First-principles data

low-density a-InGaZnO4 (ρ = 4.75 g/cm³), O atom (bonded to 2 In and 1 Ga; to 2 In and 2 Ga without the defect; 2.81 Å from the defect) at an O vacancy (charge +2; the missing O was bonded to 1 In, 1 Ga and 1 Zn; nearest metals In at 2.4 Å, Zn at 2.5 Å, Ga at 3.0 Å, Ga at 3.4 Å and Zn at 3.8 Å) by DFT (r2SCAN) (remark: such values missed their lab check; a learned potential made the glass; includes a lasting rearrangement of the glass) → ¹⁷O quadrupole coupling constant (C_Q) 4.38 MHz, electric-field-gradient (EFG) asymmetry η 0.06